Computed values

We ran HSE12 on Hf3In4 (#127) and found that its calculated band gap is 0.00 eV.
We ran N12 on a neutral vacant Ge site (site 2 of 4) in Ge2Si (#5) (24-atom cell) and found that its calculated gap between filled and empty levels is 0.000 eV.
We ran r2SCAN on P substituting for Te (site 1 of 2) in Be4SeTe3 (P-4m2) (1 in 24) and found that its substitution energy is 1.08 eV.
When the (0001) surface of Pd3NiSb8 (R-3) (7.4 Å film) is calculated with LDA (remark: doubtful: it includes the strain energy of another functional's geometry), the surface energy is 1.14 J/m2.
We ran HSE12s on CaFe2Si2 (#139) and found that its density of states within about 0.2 eV of the Fermi level is 0.400 states/eV per atom, its spin polarisation near the Fermi level is -15.22 % and its largest spin moment on one atom is 3.105 μB.
We ran HSE06 on the (10-10) surface of TiPdIn (#194) (12.0 Å film) and found that its density of states within about 0.2 eV of the Fermi level is 0.644 states/eV per atom.
When the (1 1 0) surface of ZrAg2In (#225) (4.7 Å film) is calculated with r2SCAN+SOC, the work function is 4.01 eV.
We ran HSE06 on Sn2Ge2STe3 (#2) and found that its calculated band gap is 0.43 eV.
We ran PBEsol on the (11-20) surface of Sn3P4 (#166) (6.1 Å film) and found that its density of states within about 0.2 eV of the Fermi level is 0.411 states/eV per atom.
We ran PBEsol on the (010) surface of Hf4NbC2N3 (Cm) (6.8 Å film) and found that its calculated band gap is 0.00 eV.
We ran PBEsol on a (110) surface slab of Fe5O8 (about 10 Å thick, with S for the outermost O) and found that its density of states within about 0.2 eV of the Fermi level is 0.717 states/eV per atom, its spin polarisation near the Fermi level is -94.95 % and its largest spin moment on one atom is 3.493 μB.
We ran PBEsol on Ge3Si2 (#44) (remark: doubtful: it relaxed to a cell whose proportions differ from the given one's by over 8%) and found that its volume is 21.5 Å³/atom.